Computed values

According to r²SCAN, Cu2HgO4 [I4_1/amd] has a main component V_zz of the EFG tensor at Hg of -20.4 ×10²¹ V/m² and a Hg quadrupolar asymmetry parameter η_Q of 0.00.
At the r2SCAN with HSE06 band edges level, a C-on-Hf substitution (C_{Hf}) in monoclinic HfO2 [P2_1/c] (in the growth that favours it most) shows an energy of formation for net charge -3 with the electron chemical potential at the VBM of 15.51 eV and an energy of formation for net charge -4 with the electron chemical potential at the VBM of 20.26 eV.
According to r²SCAN, TiNb2Ir3 [Cmmm] has an energy above the convex hull of 41 meV/atom.
At the r2SCAN with HSE06 band edges level, Al on Si's site in CaMgSi2O6 [C2/c] shows a donor level (+/0) above E_v of 0.18 eV.
At the r2SCAN+rVV10 shifted to the HSE06 gap level, AgCrO4 [P2_1/c] shows a 589 nm refractive index of 2.14.
According to r²SCAN, Zr2Pt2Zn [P4/mbm] has a main component V_zz of the EFG tensor at Pt of 26.4 ×10²¹ V/m² and a Pt quadrupolar asymmetry parameter η_Q of 0.19.
At the r²SCAN level, Y6IrS5 [C2/m] shows a main component V_zz of the EFG tensor at Ir of 8.20 ×10²¹ V/m², an Ir quadrupolar asymmetry parameter η_Q of 0.30, an abs(C_Q) for Ir of 162 MHz and a maximum iridium nuclear quadrupole resonance (NQR) frequency of 82.2 MHz.
At the r²SCAN level, Y3AuC [Pnma] shows a main component V_zz of the EFG tensor at Au of -7.99 ×10²¹ V/m², an Au quadrupolar asymmetry parameter η_Q of 0.68, an abs(C_Q) for Au of 106 MHz and a maximum gold nuclear quadrupole resonance (NQR) frequency of 56.8 MHz.
At the r2SCAN+rVV10 level, Fm-3m Al(111) on P63/mmc AuSn(0001) shows a work of separation W_sep of 1.88 J/m².
At the r2SCAN with HSE06 band edges level, a Nb-on-Ti substitution (Nb_{Ti}) in Ba2TiSnO6 [Fm-3m] (in the growth that favours it most) (remark: further charges may be stable) shows an energy of formation for net charge +1 with the electron chemical potential at the VBM of -2.99 eV.
At the r²SCAN level, the Mössbauer hyperfine parameters of 193Ir in CaRhIrO6 [P-31c] shows a ΔE_Q(Ir) of 1.33 mm/s, a main component V_zz of the EFG tensor at Ir of 8.53 ×10²¹ V/m² and an Ir quadrupolar asymmetry parameter η_Q of 0.20.
At the r²SCAN level, Cr5Si [Cmmm] shows a 12 component of the elastic stiffness tensor in Voigt notation of 48.0 GPa, a 13 component of the elastic stiffness tensor in Voigt notation of -2.3 GPa and a 23 component of the elastic stiffness tensor in Voigt notation of 54.2 GPa.
At the r²SCAN level, the 197Au Mössbauer spectrum of Sc3Ir2Au [P4/mmm] shows a ΔE_Q(Au) of 0.35 mm/s, a main component V_zz of the EFG tensor at Au of 3.30 ×10²¹ V/m² and an Au quadrupolar asymmetry parameter η_Q of 0.00.
At the r²SCAN level, Be4Te3Se [P-4m2] shows a highest linear electro-optical (Pockels) coefficient of 0.32 pm/V, a max. electro-optic FOM (n³r) of 5.35 pm/V and a largest electro-optic n³r normalised to the permittivity along the field of 0.65 pm/V.
According to r²SCAN, the Mössbauer hyperfine parameters of 193Ir in Ir2PdGa3 [P4/mmm] has a ΔE_Q(Ir) of 2.00 mm/s, a main component V_zz of the EFG tensor at Ir of 12.9 ×10²¹ V/m² and an Ir quadrupolar asymmetry parameter η_Q of 0.00.
According to r²SCAN, Sc4MnZn [P-1] has an average Bader charge of Sc of 0.96 e, an average Bader charge of Mn of -1.78 e and an average Bader charge of Zn of -2.08 e.
At the r2SCAN + spin-orbit coupling level, VFePt6 [P4/mmm] shows a MAE/V of 3.61 MJ/m³, an anisotropy energy E_ani of 1.3 meV per magnetic atom, an anisotropy field of 15 T, a magnetic hardness parameter κ of 3.47 and an upper bound on (BH)_max of 75 kJ/m³.
According to r²SCAN, LaFeGaAl2 [P4/mmm] has a paramagnetic Curie temperature θ_p of -76 K.
At the r²SCAN level, CdIr2F12 [C2/c] shows a main component V_zz of the EFG tensor at Ir of 36.9 ×10²¹ V/m², an Ir quadrupolar asymmetry parameter η_Q of 0.42, an abs(C_Q) for Ir of 729 MHz and a maximum iridium nuclear quadrupole resonance (NQR) frequency of 375 MHz.
At the r2SCAN+rVV10 with HSE06 band edges level, I4/mmm Pt2Si(100) on a Fm-3m PbSe(100) substrate (remark: this method failed a lab check: a barrier's change between two metals on one substrate) shows an electron Schottky barrier of -0.06 eV.
According to r²SCAN, CuV2O6 [C2/c] (at 300 K) has a κ_lat (a axis) of 3.1 W/(m·K), a lattice thermal conductivity along [010] of 3.0 W/(m·K) and a c-axis phonon thermal conductivity k_ph of 3.8 W/(m·K).
According to r2SCAN+rVV10, NaCdIrCl6 [P-31c] has a main component V_zz of the EFG tensor at Ir of -0.16 ×10²¹ V/m², an Ir quadrupolar asymmetry parameter η_Q of 0.00, an abs(C_Q) for Ir of 3.15 MHz and a maximum iridium nuclear quadrupole resonance (NQR) frequency of 1.57 MHz.
According to r2SCAN with HSE06 band edges, a native K interstitial (K_{i}) in KGeO(PO4) [Pna2_1] (in the growth that favours it most) (remark: further charges may be stable) has an E_form (E_F at midgap) of 0.69 eV.
According to r2SCAN with HSE06 band edges, a C-on-O substitution (C_{O}) in CaH2P2O7 [C2/c] (site 4e at 0 0.53 0.25, in the growth that favours it most) (remark: further charges may be stable) has an energy of formation for net charge +2 with the electron chemical potential at the VBM of 0.04 eV.
According to r²SCAN, Ti3B3N [Cmcm] has a lowest plasmon excitation energy of 21.81 eV and a spectral width of the indefinite-permittivity range of 0.00 eV.
At the HSE06 level, La6OsCl11 [C2/m] shows a calculated E_g (direct) of 0.63 eV and a calculated electronic band gap E_g with SOC included of 0.62 eV.
At the r2SCAN + spin-orbit coupling level, CrMn2CoN [P4/mmm] shows a local orbital moment on N for spin quantisation along the a axis of 0.000 μ_B.
At the r2SCAN with HSE06 band edges level, a native Zn interstitial (Zn_{i}) in CdZnO2 [Pna2_1] (in the growth that favours it most) (remark: further charges may be stable) shows an E_form (E_F at midgap) of -0.12 eV.
According to r²SCAN, PrCo2Ge2 [I4/mmm] has a CIELAB chroma of 4.
According to HSE06 + spin-orbit coupling, conduction electrons in Sr2Ca2Bi2S [I4/mmm] has a maximum power factor per unit relaxation time (PF/τ) at 600 K of 14 ×10¹⁰ W/(m K² s) and a maximum power factor per unit relaxation time (PF/τ) at 900 K of 28 ×10¹⁰ W/(m K² s).
According to r2SCAN+rVV10, Cmc21 ZrGeTe4(010) on I4mm Pb2ZrTiO6(100) [perovskite (110)] has a work of separation W_sep of 0.22 J/m², a minimum atom–atom distance between film and substrate of 2.95 Å and an interfacial dipole of 0.25 eV.
According to r²SCAN, ziesite (Cu2V2O7) (at 300 K) has a phononic part of the thermal conductivity of 2.5 W/(m·K), a k_L (no isotope scattering) of 2.5 W/(m·K), a lattice thermal conductivity including grain-boundary scattering (100 nm grains) of 2.1 W/(m·K), a lattice thermal diffusivity of 1.1 mm²/s and a heat-capacity-weighted mean anharmonic linewidth relative to frequency (%) of 3.1.